Computed values

HSE run on Pt_Mo–H_ad complex in free-standing monolayer 2H-MoS2 (remark: a hybrid suits the metal reservoir poorly; not checked against measurements) finished: formation energy when neutral (from fcc Pt, H2 gas and bcc Mo) = 4.44 eV
HSE run on free-standing 2H-WSe2 monolayer with Cd at the W site (remark: a lower bound, as the guest's own compounds aren't counted; not checked against measurements) finished: formation energy when neutral (W-rich, with Cd from hcp Cd) = 4.99 eV, formation energy when neutral (Se-rich, with Cd from hcp Cd) = 3.05 eV
HSE run on intralayer interstitial Mo in free-standing monolayer MoTe2 (2H phase) (remark: not checked against measurements) finished: formation energy when neutral (from bcc Mo) = 1.90 eV, formation energy when neutral (Mo-rich) = 1.90 eV, formation energy when neutral (Te-rich) = 2.90 eV
r²SCAN+rVV10 run on Nb on W's site beside N on S's site in free-standing monolayer 2H-WS2 (remark: not checked against measurements) finished: formation energy when neutral (from bcc Nb, N2 gas, bcc W and α-S) = 0.69 eV
r²SCAN+rVV10 run on C adatom on free-standing monolayer 2H-MoSe2 (remark: the same atoms are lower as another defect; not checked against measurements) finished: formation energy when neutral (from graphite) = 5.41 eV
r²SCAN+rVV10 run on Se adatom on a freestanding h-BN monolayer (remark: not checked against measurements) finished: formation energy when neutral (from solid Se) = 2.23 eV
HSE run on S-for-Se substitution in a freestanding monolayer of InSe (remark: not checked against measurements) finished: formation energy when neutral (from α-S and solid Se) = 0.00 eV
HSE run on I_S in free-standing monolayer 1T-HfS2 (remark: depends on the cell's size; not checked against measurements) finished: formation energy when neutral (from solid I and α-S) = 1.28 eV